First-principles data

| formula | symmetry | case | method | remark | result |
|---|---|---|---|---|---|
| Nb5Fe | P4/mmm | +1.6% biaxial strain in the (001) plane, other dimensions held | MEAM (force field) | - | lowest optical phonon at the zone centre (negative if imaginary) 60.40 cm⁻¹ |
| Li₂PdSb | F4̄3m | - | LDA (VWN) | - | density of states within about 0.2 eV of the Fermi level 0.310 states/eV per atom; mean Fermi velocity 8.122 10⁵ m/s |
| Mg₂HgSeTe₂ | Cm | on the lattice of Cd2HgSeTe2 | r2SCAN | - | calculated smallest direct gap 1.417 eV |
| Ti4Fe | I4/m | at 12 GPa | HSE06 | without LO-TO splitting | top optical phonon 336 cm⁻¹ |